First-principles data

LAK run on rock-salt RbCl [Fm-3m] finished: bulk modulus B_0 = 21 GPa [measured: bulk modulus = 15.6 GPa (ultrasonic)]
vdW-DF2, Reuss's bound, as under hydrostatic pressure run on calcite-type MnCO3 finished: bulk modulus B_0 = 91 GPa [measured: bulk modulus = 107 GPa]
PBE0 run on LiCrGe2O6 [P21/c] finished: bulk modulus B_0 = 107 GPa
vdW-DF2 run on NZP-type RbTi2(PO4)3 finished: bulk modulus B_0 = 112 GPa [measured: bulk modulus = 104 GPa (R-3c, single crystal, high-pressure single-crystal XRD)]